Simulation summary

Formula; Space group; System; Method; Density of states N(E) averaged over approximately EF ± 0.2 eV [states/eV per atom]; Spin polarization P close to the Fermi level [%]; Maximum site-projected spin moment [μB]; E_strain [meV/atom]; Average of the two in-plane principal stresses (tension taken as positive) [GPa]
DyCuOSe; P4/nmm, No. 129; -1.5% biaxial strain in the (100) plane; PBEsol; 1.491; -97.94; 4.764; -2.109; -2.360